- Ni2Pt2Co3Fe3 in No. 6, Pd incorporated on the Pt sublattice (Pd_{Pt}) (14-fold site), 1 in 6: DFT (PBEsol) near-Fermi-level density of states (DOS, window half-width ≈ 0.4 eV) 0.946 states/eV per atom, spin polarization around the Fermi energy -48.15 %, M_tot per cell 46.13 μ_B, max. atomic spin moment ms 2.811 μ_B
- bridgmanite (MgSiO3) in Pnma, As substituting for O (4-fold site), 1 in 24: PBEsol+D3(BJ) M_tot per cell 1 μ_B, max. atomic spin moment ms 0.539 μ_B
- KAgF4 (potassium tetrafluoroargentate(III)) in No. 140: CAM-B3LYP theoretical widest gap in the density of states around EF 7.293 eV, theoretical highest occupied to lowest unoccupied eigenvalue gap 7.293 eV
- Ga12Mg in No. 204, neutral B at an interstitial site (B_{i}), 52-atom cell: DFT (PBEsol) (remark: doubtful: the cell's symmetry or starting geometry may have kept it from a lower structure) maximum atomic displacement in the host lattice 0.228 Å
- Mo5WTa2N8 in No. 156, vanadium incorporated on the Mo sublattice (site 4 of 5), 20% V: PBEsol+DMFT largest screened d-shell local moment in the paramagnetic phase 0.070 μ_B, largest instantaneous d-shell magnetic moment 1.675 μ_B
- Co7RuTa3Ti in No. 160, Cu incorporated on the Ru sublattice (Cu_{Ru}), 1 in 4: r2SCAN meta-GGA (remark: doubtful) M_tot per cell 41.01 μ_B
- delta-SnAu, As incorporated on the Au sublattice (As_{Au}), 1 in 16: r2SCAN+SOC near-Fermi-level density of states (DOS, window half-width ≈ 0.4 eV) 0.366 states/eV per atom
- K2Pb2AsSb in P3m1, (11-20) surface, 4.4 Å film: HISS electron affinity χ 1.71 eV
- MoSi2-type Au2Al in I4/mmm, Ga substituting for Al, 1 in 16: AM05 (remark: doubtful: it includes the strain energy of another functional's geometry) substitution energy E_sub 0.74 eV
- Hf2GaN in R-3m: r2SCAN meta-GGA near-Fermi-level density of states (DOS, window half-width ≈ 0.2 eV) 0.345 states/eV per atom, ⟨vF⟩ 5.530 10⁵ m/s
- Ru2LaGeN in No. 63, neutral Ru vacancy defect (Vac_{Ru}), 30-atom cell: DFT (PBEsol) near-Fermi-level density of states (DOS, window half-width ≈ 0.4 eV) 0.561 states/eV per atom
- Ba2Sr7 in P-31m, neutral H interstitial, 27-atom cell, Ba-rich: DFT (PBEsol) (remark: doubtful) ΔEf -0.91 eV
- Zn2BeTe3(100) surface in No. 44, 8.4 Å film: r2SCAN+rVV10 electron affinity χ 3.10 eV
- CrMo3Nb4(110) surface in No. 123, 11.2 Å film: r2SCAN meta-GGA (remark: doubtful: it includes the strain energy of another functional's geometry) surface energy 2.66 J m⁻²
- BaZnO2 (barium zincate) in No. 33, (010) facet, 11.0 Å film: HSE06 hybrid DFT theoretical bandgap energy 3.44 eV
- GeP (germanium phosphide), As incorporated on the P sublattice (As_{P}) in a sheet, 1 in 18: r2SCAN meta-GGA ionisation energy 5.91 eV